First-principles data

When molybdenum substituting for silicon (Mo_Si) in 4H-SiC [P63mc] (4H phase, silicon k position, q = +2, 1×10²⁶ defects/m³, no scattering by free electrons or holes) is calculated with PBEsol (partly with r2SCAN force constants) + T-matrix and Boltzmann transport (remark: the same calculation in r2SCAN missed its lab check on dopants that give free carriers; from a small supercell, whose images affect the defect strongly), the average phonon-defect relaxation rate 1/τ at 2 THz, mass mismatch only is 0.59 ns⁻¹, the average phonon-defect relaxation rate 1/τ at 3 THz, mass mismatch only is 4.2 ns⁻¹, the average phonon-defect relaxation rate 1/τ at 4 THz, mass mismatch only is 25 ns⁻¹, the average phonon-defect relaxation rate 1/τ at 6 THz, mass mismatch only is 300 ns⁻¹, the average phonon-defect relaxation rate 1/τ at 8 THz, mass mismatch only is 75 ns⁻¹ and the average phonon-defect relaxation rate 1/τ at 12 THz, mass mismatch only is 59 ns⁻¹. When fluorine substituting for phosphorus (F_P) in zinc-blende BP [F-43m] (neutral charge state, relaxed off-site F, defect density 1e20 cm^-3) is calculated with HSE06 (partly with r2SCAN force constants) + T-matrix and Boltzmann transport (remark: the same calculation in r2SCAN missed its lab check; from a small supercell, whose images affect the defect strongly), the average phonon-defect relaxation rate 1/τ at 1.5 THz, mass mismatch only is 0.0049 ns⁻¹, the average phonon-defect relaxation rate 1/τ at 2 THz, mass mismatch only is 0.016 ns⁻¹, the average phonon-defect relaxation rate 1/τ at 3 THz, mass mismatch only is 0.082 ns⁻¹, the average phonon-defect relaxation rate 1/τ at 4 THz, mass mismatch only is 0.27 ns⁻¹, the average phonon-defect relaxation rate 1/τ at 6 THz, mass mismatch only is 1.7 ns⁻¹ and the average phonon-defect relaxation rate 1/τ at 8 THz, mass mismatch only is 8.7 ns⁻¹. When aluminum substituting for gallium (Al_Ga) in hexagonal GaN (uncharged defects, concentration 1×10^20 cm^-3) is calculated with PBEsol (partly with r2SCAN force constants) + T-matrix and Boltzmann transport (remark: the same calculation in r2SCAN missed its lab check), the average phonon-defect relaxation rate 1/τ at 1 THz, mass mismatch only is 0.018 ns⁻¹, the average phonon-defect relaxation rate 1/τ at 1.5 THz, mass mismatch only is 0.088 ns⁻¹, the average phonon-defect relaxation rate 1/τ at 2 THz, mass mismatch only is 0.27 ns⁻¹, the average phonon-defect relaxation rate 1/τ at 3 THz, mass mismatch only is 1.4 ns⁻¹, the average phonon-defect relaxation rate 1/τ at 4 THz, mass mismatch only is 5.3 ns⁻¹ and the average phonon-defect relaxation rate 1/τ at 6 THz, mass mismatch only is 38 ns⁻¹. We ran PBEsol (partly with r2SCAN force constants) + T-matrix and Boltzmann transport on sodium substituting for silicon (Na_Si) in β-Si3N4 (-3 charge state, 1 × 10²⁰ defects per cm³, excluding phonon scattering by free carriers) (remark: the same calculation in r2SCAN missed its lab check on dopants that give free carriers; this method makes the pure crystal's conductivity far too high) and found that its average phonon-defect relaxation rate 1/τ at 2 THz, mass mismatch only is 0.0051 ns⁻¹, its average phonon-defect relaxation rate 1/τ at 3 THz, mass mismatch only is 0.031 ns⁻¹, its average phonon-defect relaxation rate 1/τ at 4 THz, mass mismatch only is 0.076 ns⁻¹, its average phonon-defect relaxation rate 1/τ at 6 THz, mass mismatch only is 0.54 ns⁻¹, its average phonon-defect relaxation rate 1/τ at 8 THz, mass mismatch only is 1.8 ns⁻¹ and its average phonon-defect relaxation rate 1/τ at 12 THz, mass mismatch only is 2.8 ns⁻¹. When Sn on Ga's site in alpha-Ga2O3 [R-3c] (charge +1, no free-carrier scattering, 1e20 defects/cm³) is calculated with PBEsol (partly with r2SCAN force constants) + T-matrix and Boltzmann transport (remark: the same calculation in r2SCAN missed its lab check on dopants that give free carriers), the average phonon-defect relaxation rate 1/τ at 1.5 THz, mass mismatch only is 0.17 ns⁻¹, the average phonon-defect relaxation rate 1/τ at 2 THz, mass mismatch only is 0.69 ns⁻¹, the average phonon-defect relaxation rate 1/τ at 3 THz, mass mismatch only is 10 ns⁻¹, the average phonon-defect relaxation rate 1/τ at 4 THz, mass mismatch only is 29 ns⁻¹, the average phonon-defect relaxation rate 1/τ at 6 THz, mass mismatch only is 22 ns⁻¹ and the average phonon-defect relaxation rate 1/τ at 8 THz, mass mismatch only is 20 ns⁻¹. We ran r2SCAN + T-matrix and Boltzmann transport on niobium substituting for aluminum (Nb_Al) in alpha-Al2O3 (charge state -1, 3 unpaired electrons, free-carrier scattering neglected, defect concentration 1 × 10²⁰ cm⁻³) (remark: this method missed its lab check on dopants that give free carriers; leaves out scattering by the defect's spin or reorientation) and found that its average phonon-defect relaxation rate 1/τ at 2 THz, mass mismatch only is 0.53 ns⁻¹, its average phonon-defect relaxation rate 1/τ at 3 THz, mass mismatch only is 4.0 ns⁻¹, its average phonon-defect relaxation rate 1/τ at 4 THz, mass mismatch only is 25 ns⁻¹, its average phonon-defect relaxation rate 1/τ at 6 THz, mass mismatch only is 210 ns⁻¹, its average phonon-defect relaxation rate 1/τ at 8 THz, mass mismatch only is 84 ns⁻¹ and its average phonon-defect relaxation rate 1/τ at 12 THz, mass mismatch only is 42 ns⁻¹. When nitrogen substituting for oxygen (N_O) in periclase (MgO) (charge state q = 0, spin S = 1/2, defect density 1×10²⁰ cm⁻³) is calculated with HSE06 (partly with r2SCAN force constants) + T-matrix and Boltzmann transport (remark: the same calculation in r2SCAN missed its lab check; leaves out scattering by the defect's spin or reorientation; the change in the bonds probably reaches beyond the atoms calculated), the average phonon-defect relaxation rate 1/τ at 2 THz, mass mismatch only is 0.00056 ns⁻¹, the average phonon-defect relaxation rate 1/τ at 3 THz, mass mismatch only is 0.0027 ns⁻¹, the average phonon-defect relaxation rate 1/τ at 4 THz, mass mismatch only is 0.0079 ns⁻¹, the average phonon-defect relaxation rate 1/τ at 6 THz, mass mismatch only is 0.033 ns⁻¹, the average phonon-defect relaxation rate 1/τ at 8 THz, mass mismatch only is 0.050 ns⁻¹ and the average phonon-defect relaxation rate 1/τ at 12 THz, mass mismatch only is 3.4 ns⁻¹. We ran r2SCAN + T-matrix and Boltzmann transport on platinum substituting for zinc (Pt_Zn) in ZnInGaO4 [R3m] (ordered structure, charge state +2, 2 unpaired electrons, free-carrier scattering neglected, defect concentration 1 × 10²⁰ cm⁻³) (remark: this method missed its lab check on dopants that give free carriers; leaves out scattering by the defect's spin or reorientation; the real, disordered material conducts heat much less well) and found that its average phonon-defect relaxation rate 1/τ at 0.5 THz, mass mismatch only is 0.022 ns⁻¹, its average phonon-defect relaxation rate 1/τ at 1 THz, mass mismatch only is 0.46 ns⁻¹, its average phonon-defect relaxation rate 1/τ at 1.5 THz, mass mismatch only is 4.4 ns⁻¹, its average phonon-defect relaxation rate 1/τ at 2 THz, mass mismatch only is 61 ns⁻¹, its average phonon-defect relaxation rate 1/τ at 3 THz, mass mismatch only is 44 ns⁻¹ and its average phonon-defect relaxation rate 1/τ at 4 THz, mass mismatch only is 44 ns⁻¹.